When HfInNiSe3 [Cmcm] is calculated with DFT-r2SCAN, the states at Fermi level with spin-orbit coupling is 0.28 per eV per atom.

We ran DFT-r2SCAN on η-Co2W4C and found that its states at Fermi level with spin-orbit coupling is 0.48 per eV per atom and its cohesive energy with spin-orbit coupling is 6.74 eV/atom.